DFT results

crystal	symmetry	method	remark	energy relative to the composition-weighted average of Mg$_2$Pd$_3$Sn and Mg$_2$Ag$_3$Sn in their P$\bar{3}$m1 forms [meV per atom]
Mg2AgPd2Sn	C2/m	PBEsol	doubtful: the reference from which the result counts may be unsound	-9.244